| Formula | Symmetry | Functional | Result |
|---|---|---|---|
| Ba2Be2PuO6 | #166 | r2SCAN | energy above hull (E_hull) 46 meV atom⁻¹; cohesive energy (E_coh) 5.98 eV per atom; mass per unit volume 6.60 g/cc; formation energy with SOC -3.096 eV per atom |
| ScNb2Fe9 | #166 | r2SCAN | Fe–Fe nearest-neighbor distance 2.40 angstrom; NN Nb–Fe separation 2.80 angstrom; NN Sc–Fe separation 2.82 angstrom |
| Lu6Ge4O17 | #13 | r2SCAN | stiffness matrix element C44 34.7 GPa; stiffness matrix element C55 82.2 GPa; stiffness matrix element C66 50.7 GPa; stiffness matrix element C15 -7.7 GPa; stiffness matrix element C25 -5.4 GPa; stiffness matrix element C35 5.8 GPa |
| La2RuZn3 | #166 | r2SCAN | imaginary part of the interband dielectric function at 0.5 eV 85; imaginary part of the interband dielectric function at 0.75 eV 40; imaginary part of the interband dielectric function at 1 eV 39; imaginary part of the interband dielectric function at 1.25 eV 38; imaginary part of the interband dielectric function at 1.5 eV 26; imaginary part of the interband dielectric function at 2 eV 22 |
| Y2CuAuSn2 | #6 | r2SCAN | formation energy from the elements -0.81 eV per atom |
| Ba2PdPt4Ge3 | P-4m2 | HSE06 | calculated Eg 0.00 eV |
| YCu6Al5 | Fddd | r2SCAN | spectral extent of optical hyperbolicity 0.00 eV; avg. Im ε_inter for λ from 800 to 2500 nm 45 |
| NbNiIr | P63/mmc | r2SCAN | ħω_p 2.71 eV; RMS Fermi velocity 4.45 ×10⁵ m/s; product of electrical resistivity ρ and carrier mean free path λ 32.5 ×10⁻¹⁶ Ω m²; smallest principal plasma frequency 2.45 eV; largest principal plasma frequency 3.17 eV; ρ × λ (best axis) 22.8 ×10⁻¹⁶ Ω m² |